Computed values

Mg3Tl2Ga3 in C2/m; DFT (PBEsol); DOS near E_F (about ±0.4 eV): 0.381 states/eV per atom
LaRu₂GeN in Cmcm, V_La× defect, supercell of 30 atoms; MS0; DOS near E_F (about ±0.4 eV): 0.579 states/eV per atom
Rh₃PtGa₂ in P2/m; optB86b-vdW; DOS near E_F (about ±0.4 eV): 0.715 states/eV per atom
La₂Pt₃Ga₄Al in P4̄m2, Hf_La defect, 1 out of 8; r2SCAN+SOC; DOS near E_F (about ±0.4 eV): 0.496 states/eV per atom
Pd₃AuBi₂Sb₆ in R3̄; r2SCAN+SOC; DOS near E_F (about ±0.4 eV): 0.384 states/eV per atom
TiMo₃Al₁₂ in Cm; OFR2 (remark: doubtful: the average over energy may be far from the value at the Fermi level itself, and can even change the other way); DOS near E_F (about ±0.4 eV): 0.382 states/eV per atom
palladium diselenide in Pa3̄, Ni_Pd defect, 1 out of 8; r2SCAN meta-GGA; DOS near E_F (about ±0.4 eV): 0.569 states/eV per atom
ordered In₀.₂Ga₀.₈As₀.₄Sb₀.₆ in R3m, Ge_Sb defect (site 3 of 3), 1 out of 9; DFT-LDA; DOS near E_F (about ±0.4 eV): 0.156 states/eV per atom
niobium hemicarbide in Pnma, Bi_Nb defect (site 2 of 2), 1 out of 16; r2SCAN-L; DOS near E_F (about ±0.4 eV): 0.427 states/eV per atom
pyrite iridium(IV) oxide, Se_O defect, 1 out of 16; HSE06 hybrid DFT; DOS near E_F (about ±0.4 eV): 0.394 states/eV per atom
HfTa₂NbN₄ in P3m1; DFT (PBEsol); DOS near E_F (about ±0.4 eV): 0.232 states/eV per atom
HfTiGe in Fmmm; SG4; DOS near E_F (about ±0.4 eV): 0.885 states/eV per atom
Ca₄Zn₃ in Fmmm; r2SCAN meta-GGA; DOS near E_F (about ±0.4 eV): 0.590 states/eV per atom
BaCa₆Mg₂ in P4/mmm, V_Ca× defect (site 3 of 3), supercell of 36 atoms; DFT (PBEsol); DOS near E_F (about ±0.4 eV): 1.236 states/eV per atom
LaAuSi in P63/mmc, neutral Si vacancy, 24-atom cell; HSE03; DOS near E_F (about ±0.4 eV): 0.513 states/eV per atom
Hf₂Ta₂C₃N in Pmmm, Ta_Hf× defect (next to 4 C and 2 N), supercell of 32 atoms; r2SCAN meta-GGA; DOS near E_F (about ±0.4 eV): 0.245 states/eV per atom
Sc6GeAs2Te3 in P-1, neutral Te vacancy (site 1 of 2), 36-atom cell; HSE06 hybrid DFT; DOS near E_F (about ±0.4 eV): 0.342 states/eV per atom
CoNiSi₄ in Pmmn, Fe_Co defect, 1 out of 4; DFT (PBEsol); DOS near E_F (about ±0.4 eV): 0.241 states/eV per atom
AuCu₇Sn₈ in P2/m; MS-B86bl; DOS near E_F (about ±0.4 eV): 0.326 states/eV per atom
Cu₆Zn₅Ge in P2/m; DFT-LDA; DOS near E_F (about ±0.4 eV): 0.238 states/eV per atom
Li₃MgRh₄Zn₄ in Cm; HSE06 hybrid DFT; DOS near E_F (about ±0.4 eV): 0.268 states/eV per atom
ZrTi₂PdSi₄ in Pm, Ge_Si defect (next to 2 Pd, 2 Si and 4 Ti), 25% Ge-doped; WC; DOS near E_F (about ±0.4 eV): 0.488 states/eV per atom
ordered W₀.₇₅Mo₀.₂₅ in I4/mmm, V_Mo× defect, supercell of 32 atoms; r2SCAN meta-GGA; DOS near E_F (about ±0.4 eV): 0.497 states/eV per atom
orthorhombic Cu₃AsS₄, Br_S defect (site 2 of 3), 1 out of 16; DFT (PBEsol); DOS near E_F (about ±0.4 eV): 0.356 states/eV per atom
Au₈Ag₃In₂ in Cmmm, Hᵢ× defect, supercell of 26 atoms; BEEF-vdW; DOS near E_F (about ±0.4 eV): 0.303 states/eV per atom
Y₃AlN in Cmcm; DFT-LDA; DOS near E_F (about ±0.4 eV): 0.749 states/eV per atom
Mg₂LaAg in F4̄3m, K_La defect, 1 out of 8; DFT-LDA; DOS near E_F (about ±0.4 eV): 0.648 states/eV per atom
MgZrCu₄ in F4̄3m; r2SCAN meta-GGA; DOS near E_F (about ±0.4 eV): 0.451 states/eV per atom
VW₂CN₂ in P6̄m2, Vac_V× defect, supercell of 24 atoms; optB88-vdW; DOS near E_F (about ±0.4 eV): 0.341 states/eV per atom
AISe in R3̄m, P_In defect, 1 out of 7; TM; DOS near E_F (about ±0.4 eV): 0.157 states/eV per atom
hexagonal close-packed aluminium, Pt_Al defect, 1 out of 36; optB88-vdW (remark: doubtful); DOS near E_F (about ±0.4 eV): 0.375 states/eV per atom
Zr₄C₂N in Cmmm; r2SCAN meta-GGA; DOS near E_F (about ±0.4 eV): 0.313 states/eV per atom; excess enthalpy over a mechanical mixture of Cmmm Zr₄N₃ and Cmmm Zr₄C₃: -14.51 meV/atom